First-principles data

zinc-blende indium monophosphide [F$\bar{4}$3m, cubic], phosphorus–phosphorus complex (P$_\text{In}$–P$_\text{In}$), charge 0, C1 symmetry, local vibrational mode: the 14th highest of 15 found about its light atoms, in a phonon gap / DFT (r2SCAN) (remark: further local modes may be missing) / fraction of the mode's kinetic energy on the defect P whose nearest-P distance is the shorter 0.13 / kinetic-energy share of the mode on the defect's P lying farther from its nearest P neighbour 0.12 / fractional contribution to the mode's kinetic energy from one P neighbor 2.29 Å from the defect P (top contributor of 2 such neighbors) 0.08 / proportion of the vibrational mode's kinetic energy localised on one phosphorus atom 2.22 Å from the defect's phosphorus 0.08 / fraction of the mode's kinetic energy on a P atom 2.29 Å from the defect P (smaller fraction of 2 such atoms) 0.06 / proportion of the vibrational mode's kinetic energy localised on one phosphorus atom 2.27 Å from the defect's phosphorus 0.04
hexagonal gallium mononitride, indium–magnesium complex (In$_\text{Ga}$–Mg$_\text{Ga}$), charge -1, Cs symmetry, local vibrational mode: the 2nd highest of 3, in a phonon gap / DFT (r2SCAN) / fraction of the mode's kinetic energy on a nearby Ga atom (5th largest contribution among 5 such atoms) 0.02 / tilt of the defect Mg atom's oscillation direction away from the c-axis 89 degrees